According to HSE06 hybrid DFT, monoclinic Mg5ZnS4TeSe (space group Pm) has a computed smallest direct gap of 2.394 eV.